Compound & Symmetry & System & Theory & Remark & Result \\
\hline
a free-standing (001) film of 12 cation layers cut from polar orthorhombic (Pca21) HfO2 & - & polar axis c, with 2 H2O taken up on each face and 1 × (H⁺ taken off on the positive face and H⁺ added on the negative face) per 26 Å² cell & r2SCAN+rVV10 & not checked against measurements & mean bond length in cation plane 1 from the P+ surface 2.128 Å; mean bond length in cation plane 2 from the P+ surface 2.132 Å; mean bond length in cation plane 3 from the P+ surface 2.132 Å; mean bond length in cation plane 4 from the P+ surface 2.132 Å; mean bond length in cation plane 5 from the P+ surface 2.132 Å; mean bond length in cation plane 6 from the P+ surface 2.132 Å \\
rutile TiO2 & P42/mnm & vacancy of O, charge 0, spin 1, about C1 symmetry & PBEsol on HSE06 geometries & - & spin population summed over all O atoms 0.06 electrons; spin population summed over all Ti atoms 1.94 electrons \\
a-In-Ga-O (cation ratio In:Ga = 1:1) & - & O atom (bonded to 2 In and 1 Ga; 2.93 Å from the defect) at interstitial H (charge -1; as a hydroxyl; nearest metals Ga at 2.6 Å, In at 2.6 Å, In at 2.6 Å, In at 2.7 Å and In at 3.2 Å) & r²SCAN & not checked against measurements; a learned potential made the glass; it may ionize in a larger cell; metals trap two of the electrons, and in HSE06 such forms are almost never as stable as charge +1; without the cell's charged background, about 0.2 eV higher per unit of positive charge; with the core hole its sign may differ & initial-state contribution to the O 1s binding energy shift from the average over O atoms in the defect-free film -0.38 eV; initial-state O 1s core-level binding energy shift relative to the same atom in the defect-free structure 0.03 eV \\
polar orthorhombic (Pca21) Hf$_{0.5}$Zr$_{0.5}$O$_2$ with Ge on 6.25% of the cation sites & - & coherently strained (111) film, 0% biaxial, disorder represented by one Hf$_{15}$Zr$_{15}$Ge$_2$O$_{64}$ quasirandom cell, single ferroelectric domain, 1-axis long, 3-axis parallel to the fluorite-referenced polarization & LDA & not checked against measurements & out-of-plane d$_{33}$,f of a substrate-clamped film -2.44 pm/V \\
pristine Ag(111) & - & ordered monolayer of the phosphonic acid C10H6F17O3P (R-PO(OH)2 → RPO3H* + ½ H2, R = 1H,1H,2H,2H-perfluorodecyl), 3.47 molecules per square nanometre, with 1 in the computational cell & rev-vdW-DF2 & not checked against measurements & SAM formation energy per molecule vs the unfunctionalized surface and gas-phase precursor (negative if exothermic) -1.71 eV; monolayer formation energy per unit area from the uncoated surface and the gas (negative if favourable) -5.9 eV/nm²; work function of the bare surface 4.81 eV \\
H-covered Si(001)-2×1 with unrebonded SB steps & - & reaction BCl3(g) + H* → BCl2* + HCl(g) (exchange with a surface group; the two bonds swap partners) at a surface Si atom at a step's edge, 4.73 nm² cell & rev-vdW-DF2//r2SCAN+rVV10 & not checked against measurements & activation barrier relative to the adsorbed state 1.89 eV; ΔE‡ measured from the infinitely separated reactants 1.59 eV; reverse barrier from the adsorbed products 1.21 eV; overall activation energy, largest rise from any state to a later one, with desorption included 1.89 eV \\
ZrO$_2$ with the monoclinic P21/c structure, Ba acceptors on 3.12% of the cation sublattice, O-site vacancies (1.56%) providing charge compensation & - & zero pressure, one Zr$_{31}$BaO$_{63}$ SQS & HSE06 & not checked against measurements & theoretical electronic band gap (counting any defect levels) 5.28 eV \\
MoP & P$\bar{6}$m2, #187 & freestanding 0.48-nm-thick (0001)-oriented thin film, 3-layer slab, Mo-terminated on both sides & PBEsol on rescaled r2SCAN geometries & this method missed its lab check on elements' work functions & work function Φ 4.46 eV \\
the gas-phase reaction TaF5 + H2 → TaHF4 + HF & - & - & ωB97M(2)//PBE0-D3(BJ) & not checked against measurements & ΔH$_{rxn}$ at 298 K 159.0 kJ mol⁻¹ \\
W(CH$_3$)$_6$/W(110) & - & - & rev-vdW-DF2 & - & ZPE change on adsorption -0.07 eV; net charge of the adsorbed species by Bader analysis -0.12 e; Δφ on adsorption at 1.14 nm² per adsorbate -1.09 eV; highest harmonic wavenumber of the adsorbate 3027 1/cm \\
benzaldehyde adsorbed on Mo(110), with half a layer of O in threefold hollows (2×1) & - & intact molecule, surface coverage 0.89 nm^-2 & r2SCAN+rVV10 & - & shortest interfacial C-Mo bond, adsorbate C to substrate Mo 2.25 Å; shortest interfacial O-Mo bond, adsorbate O to substrate Mo 2.10 Å; largest change in d(C–O) from the free to the adsorbed molecule 0.197 Å; largest change in d(C–H) from the free to the adsorbed molecule -0.022 Å; maximum change in C–C bond length upon adsorption 0.018 Å \\
Hf in place of one Rh atom in the top plane of the Rh(110) surface & - & - & r2SCAN+rVV10 on rescaled rev-vdW-DF2 geometries & the same calculation in rev-vdW-DF2 missed its lab check on pure metals & E$_{sub}$ (Hf replacing Rh, solid Hf and Rh as references) -2.95 eV; segregation energy relative to the equivalent site 5.2 Å below the surface (negative if this site is favored) -0.27 eV \\
La$_2$O$_3$ & P$\bar{3}$m1, #164 & A-type structure, in tension along [0001], other stresses relaxed & PBEsol & - & true stress at 15% elongation 11.6 GPa; true stress at 16.2% elongation 11.6 GPa; true stress at 17.5% elongation 11.1 GPa \\
Cl_O in amorphous In-Ga-Zn-O (In:Ga:Zn = 1:3:2) & - & charge -1, as a chloride ion, with two electrons trapped near it, with Cl bonded to Ga at 2.24 Å, In at 2.69 Å & r²SCAN & a learned potential made the glass & harmonic frequency of the defect's highest localized mode with the host clamped 307 1/cm; Bader charge of that Cl -0.64 e \\
an adlayer of CH3O on Ni/Si-terminated NiSi(111) & - & 1.16 nm² cell & r2SCAN+rVV10//rev-vdW-DF2 & not checked against measurements & coverage-dependent average formation energy per adsorbate, θ = 0.9 nm⁻², relative to CH$_4$, H$_2$O and H$_2$ in the gas phase -0.44 eV; coverage-dependent average formation energy per adsorbate, θ = 2.6 nm⁻², relative to CH$_4$, H$_2$O and H$_2$ in the gas phase -0.44 eV; coverage-dependent average formation energy per adsorbate, θ = 4.3 nm⁻², relative to CH$_4$, H$_2$O and H$_2$ in the gas phase -0.25 eV; coverage-dependent average formation energy per adsorbate, θ = 5.2 nm⁻², relative to CH$_4$, H$_2$O and H$_2$ in the gas phase -0.22 eV; coverage-dependent average formation energy per adsorbate, θ = 7.8 nm⁻², relative to CH$_4$, H$_2$O and H$_2$ in the gas phase 0.01 eV \\
wurtzite ZnO & P63mc & N on O's site next to interstitial Zn, charge +1, atom: Zn with 4 O at 1.92 to 2.32 Å, 1 N at 2.03 Å and 5 Zn at 2.42 to 2.72 Å, part of the defect & r²SCAN & - & QTAIM atomic charge of Zn in the ground state 1.16 e; change in Zn Bader charge relative to the perfect crystal -0.11 e \\
amorphous In-Ga-Zn-O (In:Ga:Zn = 1:1:2) & - & O atom (bonded to 1 Ga and 2 Zn; to 1 Ga and 3 Zn without the defect; 3.80 Å from the defect) at interstitial H (charge +1; as a hydroxyl; nearest metals Zn at 2.3 Å, Zn at 2.6 Å, Zn at 2.6 Å, In at 2.7 Å and In at 2.8 Å) & r²SCAN & not checked against measurements; a learned potential made the glass; without the cell's charged background, about 0.2 eV higher per unit of positive charge; with the core hole its sign may differ & initial-state contribution to the O 1s binding energy shift from the average over O atoms in the defect-free film -0.46 eV; initial-state O 1s core-level binding energy shift relative to the same atom in the defect-free structure -0.47 eV \\
Al$_3$Ni$_2$ & P$\bar{3}$m1, #164 & point defect Ru$_\text{Ni}$ & PBEsol + defect scattering theory & not checked against measurements & isotropic average of the dilute-limit defect resistivity per at.% 8.82 μΩ cm per at.% \\
dissociative electron attachment to gas-phase Fe(CO)$_3$(OH$_2$) producing Fe(CO)$_3$⁻ and H$_2$O & - & - & ωB97M-V//ωB97X-D3(BJ) & not checked against measurements; a ground state's spin is unsure & minimum energy thermochemically required for the reaction at 0 K -0.60 eV \\
Pd15P2 & R-3 & - & r2SCAN+rVV10//rev-vdW-DF2 & not checked against measurements; counts from a falsely ferromagnetic state of an element & enthalpy of formation at 298 K from solid Pd and black phosphorus (harmonic approximation) -0.266 eV/atom \\
wurtzite Al$_{0.67}$Sc$_{0.33}$N co-doped with Ca on 4.17% of cation sites and O on 4.17% of anion sites & - & zero pressure, one Al$_{30}$Sc$_{16}$Ca$_2$N$_{46}$O$_2$ SQS & HSE06 & the same calculation in r2SCAN+rVV10 missed its lab check & ε∞ (E ⊥ c) 4.72; optical dielectric constant along the c-axis 4.92 \\
cyclo[CH(SiCl$_3$)CHCHCHCH]* ⟶ (Cp)* + SiCl$_3$* on NiSi$_2$(111) with Si termination & - & - & r2SCAN+rVV10//rev-vdW-DF2 & not checked against measurements & reaction energy for separately adsorbed reactants and products -0.07 eV \\
Σ7 (321)[-111] symmetric tilt grain boundary in bcc Nb & - & - & PBEsol & the same calculation in r2SCAN missed its lab check & γ$_{GB}$ 1.081 J/m2 \\
monoclinic (P21/c) HfO2 with Ti on 6.25% of the cation sites & - & clamped to the polar phase's (111) plane at +2% biaxial strain, in its own lowest orientation, one quasi-random Hf30Ti2O64 cell & PBEsol & not checked against measurements & theoretical electronic band gap (counting any defect levels) 3.19 eV \\
amorphous In-Ga-Zn-O (In:Ga:Zn = 4:1:1) & - & O atom (bonded to 4 In; 3.91 Å from the defect) at an O vacancy (charge 0; the missing O was bonded to 1 In and 2 Ga; nearest metals Ga at 1.4 Å, In at 1.9 Å, Ga at 2.0 Å, In at 3.5 Å and In at 3.6 Å) & LAK on r2SCAN geometries & such values missed their lab check; a learned potential made the glass & oxygen-17 quadrupolar coupling C_Q -1.64 MHz \\
gaseous Y(iPr-fmd)2 & - & name: bis(N,N'-diisopropylformamidinato)yttrium & PBE0-D3(BJ)//ωB97X-D3(BJ) & not checked against measurements & IP_vert 4.42 eV; IP_ad 3.96 eV \\
gaseous ZrI3 & - & name: zirconium triiodide & B2GP-PLYP-D3(BJ)//ωB97X-D3(BJ) & not checked against measurements; a ground state's spin is unsure; probably a little low, as the bonds to iodine come out too short & E(neutral) − E(anion) at the anion's equilibrium geometry 1.77 eV \\
amorphous-phase HfOF$_2$ & - & reaction HfBr2* + F* + SiBr4(g) → HfBr3* + SiFBr3(g) at a top Hf atom (originally bonded to 6 F), 1.39 nm² supercell & ωB97M-V//r2SCAN+rVV10 & not checked against measurements; a state may be metastable; one site of one small amorphous model & energy change on ligand uptake -0.18 eV \\
the gas-phase protolysis Ti(CH3)Cl3 + HCl → TiCl4 + CH4 & - & - & PW6B95-D3(BJ)//ωB97X-D3(BJ) & the same calculation in ωB97M-V missed its lab check on activation energies & activation enthalpy at 298 K relative to the separated reactants on the singlet surface 50.0 kJ mol⁻¹ \\
CoCl$_2$ + SiH$_3$ → CoCl + SiH$_3$Cl reaction with all species adsorbed on Si-terminated CoSi$_2$(111) & - & - & optB88-vdW//rev-vdW-DF2 & this method puts whole depositions too far uphill & reaction energy for separately adsorbed reactants and products 0.57 eV \\
amorphous In-Ga-Zn-O (In:Ga:Zn = 4:2:3) & - & In atom (bonded to 6 O; 2.98 Å from the defect) at interstitial H (charge -1; as a hydroxyl; nearest metals Ga at 2.4 Å, Zn at 2.5 Å, Ga at 2.8 Å, Ga at 2.9 Å and In at 3.0 Å) & r²SCAN & not checked against measurements; a learned potential made the glass; it may ionize in a larger cell; metals trap two of the electrons, and in HSE06 such forms are almost never as stable as charge +1; includes a lasting rearrangement of the glass; without the cell's charged background, about 0.2 eV higher per unit of positive charge; with the core hole its sign may differ & initial-state contribution to the In 1s binding energy shift from the average over In atoms in the defect-free film 0.25 eV; initial-state In 1s core-level binding energy shift relative to the same atom in the defect-free structure 0.45 eV \\
the reaction SiF3I* → SiF3* + I* on Si-terminated tetragonal WSi2(112) & - & - & r2SCAN+rVV10//rev-vdW-DF2 & the same calculation in rev-vdW-DF2 missed its lab check & activation energy from the adsorbed reactant 0.36 eV; transition-state energy referenced to the vapour-phase reactant -0.05 eV \\